Computed values

Calculations on H at an interstitial site next to a Ti-for-Hf substitution (H_i–Ti_Hf) in monoclinic HfZrO4 (Pc) (alloy with ordered site occupancies, energetically preferred defect structure taken separately for each charge) with HSE06 (remark: not checked against measurements) yield a minimum eigenvalue of the elastic dipole tensor P(q = +1), electron chemical potential at the VBM (positive for a defect that expands the host) of -8.2 eV, a P_2 (principal elastic dipole components ordered P_1 ≤ P_2 ≤ P_3, positive = expansive), q = +1, E_F = E_VBM of -4.5 eV and a largest elastic dipole eigenvalue at charge +1, Fermi energy at the valence-band maximum (positive if the lattice expands) of -1.3 eV.